Computed values

r²SCAN+rVV10 on rescaled rev-vdW-DF2 geometries gives subsurface interstitial Cl under the Ta(110) surface (1.6 Cl atoms/nm², most stable site up to 2.15 Å deep) (remark: the same calculation in rev-vdW-DF2 missed its lab check on pure metals; a host atom moved far off its site) a formation energy of absorbed chlorine from HCl(g) with ½ H2(g) as byproduct (negative means exothermic) of 2.24 eV and a relative energy vs. surface Cl of 4.98 eV.
ωB97M-V/C-PCM//B3LYP-D4 gives the Si etch reaction in which HF2⁻(aq) accompanied by NH4⁺(aq) cleaves the Si-Si bond of the model cluster SiHF2-SiH3 (associative reaction path, 1 M etchant as a preformed complex, 3 added explicit waters) (remark: this method missed its lab check) a Gibbs free energy barrier at 25 °C (largest rise from the reactants or any preceding minimum) of 76.7 kJ mol⁻¹ and a log10 of the Eyring rate constant per bond (s⁻¹) at 25 °C and 1 M preassociated etchant of -0.6.